Crystal, Space group, Case, Theory, C33 [GPa], C44 [GPa], Poisson's ratio (Voigt–Reuss–Hill average), Longitudinal wave speed c_L in a polycrystal [km s⁻¹], Transverse wave speed c_T in a polycrystalline solid [km s⁻¹], Elastic-constant Debye temperature T_D [K]
MgBeHg2Te4, P3m1, -, DFT-PBEsol, 85.14, 12.36, 0.345, 3.142, 1.528, 162.5
Sc4PSe3, I4/mmm, -, DFT-PBEsol, 189.5, 35.23, 0.261, 5.806, 3.303, 407.7
TiMoPbC, P63mc, -, DFT-PBEsol, 227.3, 74.56, 0.275, 4.838, 2.695, 360.9
HfZrAg, P4/nmm, -, DFT-PBEsol, 148.6, 70.24, 0.330, 4.155, 2.093, 256.6
ZrNiAuSi2, I-4m2, in the unit cell of ZrNiCuSi2, DFT-HSE06, 405.3, 105.9, 0.340, 6.227, 3.067, 426.8
Sr2CoH5, I4mm, in the unit cell of Sr2IrH5, DFT-r2SCAN, 82.03, 21.26, 0.180, 4.410, 2.753, 375.5
W3In, P4/mmm, -, DFT-PBEsol, 259.5, 126.1, 0.320, 4.431, 2.281, 296.7
CaFeCoC2, I-4m2, -, DFT-HSE06, 200.2, 33.52, 0.252, 7.104, 4.091, 600.7